Simulation summary

Formula; Symmetry; Case; Theory; Atomic volume [Å^3/atom]
CaAuO2; C2/m, monoclinic; -; PBEsol; 13.8
ordered Mg0.6Hg0.4Te; R3m, rhombohedral; at 4 GPa; HSEsol; 30.8